Calculated properties

* Pb2SiO5 (C2/c): hybrid DFT (HSE06) calculated band gap 2.90 eV